Computed values

compound & system & method & remark & magnitude of the ⁶⁷Zn quadrupole coupling constant C_Q, averaged over 5 sites where the metal is Zn [MHz] & minimum magnitude of the ⁶⁷Zn quadrupolar coupling constant C_Q over 5 sites where that atom is Zn [MHz] & max abs(C_Q) of ⁶⁷Zn over 5 sites where the atom is Zn [MHz] & SD (1σ) of abs(C_Q) for ⁶⁷Zn over 5 Zn sites [MHz] \\
\hline
amorphous ternary oxide containing gallium and zinc in a mole ratio of 1 to 5 & nearest metal to an H on metal at an O vacancy holding one H (charge -1; with two electrons trapped on metals) & HSE06 on r²SCAN geometries & such values missed their lab check; a learned potential made the glass; some sites may ionize in a larger cell; most sites are probably less stable than at charge +1 & 19.2 & 11.2 & 27.2 & 6.4 \\